First-principles data

[r²SCAN+rVV10 with HSE06 band edges] F-43m InSb(110) on Pnma Ca3SiO(001): valence offset (film less substrate) = -0.537 eV, conduction offset (film less substrate) = -1.00 eV
[r²SCAN+rVV10] bcc Nb (100)/tetragonal BaNb7O9 (001) junction: work of separation = 2.33 J/m², shortest distance across = 2.19 Å, contact potential = 0.588 eV
[HSE06 with spin–orbit coupling] Zn0.3125Cd0.6875Se/Zn0.25Cd0.75S0.875Se0.125 on InP(001): electron barrier from the first layer into the second = 0.0645 eV, hole barrier from the first layer into the second = 0.443 eV, calculated first layer's gap = 1.56 eV, calculated second layer's gap = 2.06 eV
[r²SCAN+rVV10] hexagonal V2AlC (0001)/orthorhombic LaYO3 (110) junction: shortest distance across = 2.01 Å, interface dipole = 3.78 eV
[HSE06 with r²SCAN's spin-orbit shift] BiClTe/SnSb2Te4 vdW heterojunction: calculated lower sheet's gap = 0.585 eV, calculated upper sheet's gap = 1.54 eV
[r²SCAN+rVV10] hexagonal Zr5Al3C (10-11)/trigonal Sm2O2Se (01-11) junction (remark: this method failed a lab check: work of separation): work of separation = 1.33 J/m²
[r²SCAN+rVV10] orthorhombic Ag3Sn (100)/half-Heusler YPtSb (110) junction: shortest distance across = 2.78 Å, interface dipole = 0.863 eV
[r²SCAN+rVV10 with HSE06 band edges] cubic InP (110)/cubic SrF2 (110) heterojunction, fit 4: valence offset (film less substrate) = 5.25 eV, conduction offset (film less substrate) = -2.43 eV [experimental value: the interface of SrF2 with InP: valence band offset = 6.4 eV (in size, (001) face, photoemission), conduction band offset = 3.46 eV (in size, (001) face, photoemission)]
[r²SCAN+rVV10] Ta (110) on top of Ta-terminated Ta2N (0001) (ε-Fe2N type): work of separation = 5.89 J/m², work of adhesion (at most twice the metal's surface energy) = 5.72 J/m², contact angle = 0 degrees, spacing = 2.35 Å
[r²SCAN+rVV10] monoclinic Pd7Se2 (001)/orthorhombic TiSi (001) junction: work of separation = 3.63 J/m², shortest distance across = 2.25 Å, contact potential = 0.936 eV
[r²SCAN+rVV10 with HSE06 band edges] trigonal Sb2Te (0001)/cubic SiGe (110) contact (remark: this method failed a lab check: a barrier's change between two metals on one substrate): electron barrier = 0.703 eV, hole barrier = 0.305 eV
[r²SCAN+rVV10 with HSE06 band edges] Ni (001) on top of Mg-terminated KMgF3 (001) (cubic perovskite type): electron barrier = 4.45 eV